Calculated properties

At the r2SCAN level, AuAg4 (I4/mmm) shows a lattice constant a of 2.883 Å, a lattice constant c of 20.83 Å, a density of 12.06 g/cm³, a mean distance to the nearest neighbour of 2.883 Å and a shortest distance between two atoms of 2.883 Å.